Simulation summary

Task: estimate the HSE06-D3(BJ)//r2SCAN+rVV10 result for the reaction Si-H* + SiH3Cl → Si-SiH3* + HCl on Si(100)-(2×1), with one H on each dimer atom (1.18 nm² cell) (remark: r2SCAN+rVV10 missed its lab check on barriers).
Answer: reaction barrier from the adsorbed state 1.83 eV and TS energy relative to separated reactants 1.44 eV

Q: What does rev-vdW-DF2//r2SCAN+rVV10 give for the reaction CH3Cl(g) → CH3* + Cl* (dissociative adsorption; CH3 goes to the C atom and Cl to the Si atom) at an atom of a step's edge and a top atom bonded to it (bare Si and bare C) on stepped 4H-SiC(000-1) surface with bilayer steps, H-terminated except at the reaction site (2.62 nm² surface cell) (remark: r2SCAN+rVV10 missed its lab check on barriers)?
A: The energy barrier measured from the adsorbed state is 0.78 eV, the transition state energy with respect to the isolated reactants is 0.24 eV, the Ea,rev is 4.12 eV and the overall reaction barrier, maximum energy rise from any state to a subsequent state is 0.78 eV.